Calculated properties

According to r2SCAN+U, NiHPO₄·H₂O [Cmc2₁] has a formation energy per atom of -1.66 eV per atom.

According to optB86b-vdW, TaTeSe [R3m] has a formation energy per atom of -0.56 eV per atom.

At the DFT (r2SCAN) level, KLiB₂O₃F₂ [R32] shows a formation energy per atom of -2.75 eV per atom.

At the DFT (r2SCAN) level, NaCu₄Te₂Se [R3m] shows a formation energy per atom of -0.26 eV per atom.

According to DFT (r2SCAN), Tb₂AgTl [P4/mmm] has a formation energy per atom of -0.41 eV per atom.

At the r2SCAN+rVV10 level, KAg₂PS₄ [I-42m] shows a formation energy per atom of -0.59 eV per atom.

At the r2SCAN+rVV10 level, CdI2-type MgBr₂ shows a formation energy per atom of -1.71 eV per atom. As measured, it has a formation enthalpy of -123.7 kcal/mol (CdI2 type, 298 K).

At the DFT (r2SCAN) level, CsFe₂O₄ [P6₃22] shows a formation energy per atom of -1.62 eV per atom.

At the DFT (r2SCAN) level, MgIn3 [Pm-3m] shows a formation energy per atom of -0.07 eV per atom.

According to r2SCAN+rVV10, Tl₂HgTe₂ [P2₁/c] has a formation energy per atom of -0.24 eV per atom.

At the DFT (r2SCAN) level, La₂Pt₂SiAs [P-3m1] shows a formation energy per atom of -1.33 eV per atom.

At the DFT (r2SCAN) level, SrMg3Ir2 [P6/mmm] shows a formation energy per atom of -0.18 eV per atom.

At the DFT (r2SCAN) level, OsP₄ [P2₁/c] shows a formation energy per atom of -0.46 eV per atom.

According to DFT (r2SCAN), K₂Ca₃Ge₈ [Pm] has a formation energy per atom of -0.39 eV per atom.

At the r2SCAN+rVV10 level, LuAlCl₆ [Pnn2] shows a formation energy per atom of -2.19 eV per atom.

At the DFT (PBE) level, Cs₄AuI₃ [Pm-3m] shows a formation energy per atom of -1.25 eV per atom.